Calculated properties

Crystal, Case, Functional, Remark, Result
the reaction CH3C(O)2CHCO* → CH3C(CH)(O)O* + CO* on Ir(100), -, harmonic transition-state theory on rev-vdW-DF2, this method missed its lab check on barriers, "log10 of the forward rate constant in s⁻¹ (200 °C) 5.8; log10 of the forward rate constant in s⁻¹ (300 °C) 7.3; log10 of the forward rate constant in s⁻¹ (400 °C) 8.3; log10 of the backward rate constant in s⁻¹ (300 °C, per site at unit coverages) 0.8"
reaction Rh(acac)(cod)* → Rh(acac)* + cod* on Rh(211) precovered with 5.6 CH3 per nm², "1.78 nm² cell, acac: acetylacetonate, cod: 1,5-cyclooctadiene", harmonic transition-state theory on rev-vdW-DF2, "this method missed its lab check on clean surfaces' barriers; the layer rearranges into a higher form than its reference, and a lower one may exist; a lower path may have been missed; DFT didn't follow the whole path; may be too fast, as any rise to the separated fragments isn't counted", "log10 of the forward rate constant in s⁻¹ (200 °C) -19.4; log10 of the forward rate constant in s⁻¹ (300 °C) -13.8; log10 of the forward rate constant in s⁻¹ (400 °C) -9.9; log10 of the reaction probability per collision from the gas (300 °C, if the layer doesn't block it) -25.0"
reaction Ru(C6H6)(chd)* → Ru(chd)* + C6H6* on Ru(10-11), "chd: 1,3-cyclohexadiene", harmonic transition-state theory on optB88-vdW//rev-vdW-DF2, "the same calculation in rev-vdW-DF2 missed its lab check on barriers; the path may rise further; only an estimate, as no saddle converged; further bonds break past the saddle", log10 of the forward rate constant in s⁻¹ (200 °C) 7.0; log10 of the forward rate constant in s⁻¹ (300 °C) 8.0; log10 of the forward rate constant in s⁻¹ (400 °C) 8.7; log10 of the reaction probability per collision from the gas (300 °C) 0.0
the reaction Mo(N(CH3)2)4* → Mo(N(CH3)2)3* + N(CH3)2* on Mo(321) precovered with 3.0 N(CH3)2 per nm², 1.67 nm² cell, harmonic transition-state theory on r2SCAN+rVV10//rev-vdW-DF2, "the same calculation in rev-vdW-DF2 missed its lab check on clean surfaces' barriers; may be too fast, as any rise to the separated fragments isn't counted", "log10 of the forward rate constant in s⁻¹ (200 °C) 10.4; log10 of the forward rate constant in s⁻¹ (300 °C) 10.9; log10 of the forward rate constant in s⁻¹ (400 °C) 11.2; log10 of the reaction probability per collision from the gas (300 °C, if the layer doesn't block it) 0.0"